First-principles data

LDA run on orthorhombic In1 N3 Sc2(001) surface (space group #71), 9.7 Å thick (remark: doubtful: it includes the strain energy of another functional's geometry) finished: surface energy = 3.0 J/m2
LAK run on orthorhombic Ge2 Pd1 Ru1(010) surface (space group #31), 17.4 Å thick (remark: doubtful: it includes the strain energy of another functional's geometry) finished: surface energy = 1.7 J/m2
PBEsol run on metallic rhodium(311) surface, 9.1 Å thick finished: surface energy = 2.9 J/m2
revPBE+D3(BJ) run on trigonal As2 In6 P3 Sb1(10-10) surface (space group #157), 13.0 Å thick (remark: doubtful: it includes the strain energy of another functional's geometry) finished: surface energy = 0.7 J/m2
PET-MAD-S 1.6 (machine-learned potential) run on VWCN (space group R3m), (11-20) surface, 7.6 Å film finished: surface energy = 2.5 J/m2
PBEsol run on 2H-copper indium oxide(11-20) surface (space group #194), 6.6 Å thick finished: surface energy = 0.9 J/m2
r2SCAN run on Ag2In (space group R3m), (11-20) surface, 9.1 Å film (remark: doubtful: it includes the strain energy of another functional's geometry) finished: surface energy = 0.6 J/m2
PET-OMat-S (machine-learned potential) run on LiMgPdHg (space group F-43m), (110) surface, 6.9 Å film finished: surface energy = 0.8 J/m2
EAM (force field) run on gold(001) surface, 8.2 Å thick finished: surface energy = 1.3 J/m2 [observed: Au (Fm-3m): mean surface energy = 1.35 J/m² (solid-vapor)]
PBEsol run on rhombohedral C1 Si1 V2(11-20) surface (space group #166), 4.3 Å thick finished: surface energy = 2.6 J/m2
PET-OMat-S (machine-learned potential) run on tetragonal ordered Hf0.5Ti0.5N(110) surface (space group #123), 8.7 Å thick finished: surface energy = 1.1 J/m2
PBE run on D022 Pd3In(100) surface, 4.1 Å thick (remark: doubtful: it includes the strain energy of another functional's geometry) finished: surface energy = 1.3 J/m2
MACE-MPA-0 (machine-learned potential) run on orthorhombic N2 O1 Ti2(110) surface (space group #36), 10.4 Å thick (remark: doubtful: the cells may differ in a second way, such as a distortion that only some of them made, so their differences needn't come from the stated change) finished: surface energy = 0.6 J/m2
PBEsol run on monoclinic ordered Ga0.4Al0.6P0.6As0.4(010) surface (space group #8), 3.9 Å thick finished: surface energy = 0.7 J/m2
LDA (VWN) run on bct tin(100) surface (space group #139), 7.9 Å thick (remark: doubtful: it includes the strain energy of another functional's geometry) finished: surface energy = 0.7 J/m2 [observed: Sn (I41/amd): mean surface energy = 0.68 J/m² (at the melting point)]
LDA run on monoclinic Al3 Ga2 In1 Sb6(100) surface (space group #5), 6.7 Å thick (remark: doubtful: it includes the strain energy of another functional's geometry) finished: surface energy = 0.7 J/m2